DFT results

An ordered alloy with Mg substituting for 1 of 8 Ga atoms in GaAs [F-43m, no. 216] (cell formula Ga7MgAs8, SG F-43m, charge 0, tensile axis [111], other σij = 0) was studied in DFT (r2SCAN), where its distance between the Ga-As neighbours that the load stretches most (at 0% tensile strain) equals 2.487 Å, its distance between the Ga-As neighbours that the load stretches most (at 1% tensile strain) equals 2.500 Å, its distance between the Ga-As neighbours that the load stretches most (at 2.5% tensile strain) equals 2.522 Å, its distance between the Ga-As neighbours that the load stretches most (at 5% tensile strain) equals 2.565 Å, its distance between the Ga-As neighbours that the load stretches most (at 7.5% tensile strain) equals 2.622 Å and its distance between the Ga-As neighbours that the load stretches most (at 10% tensile strain) equals 2.695 Å.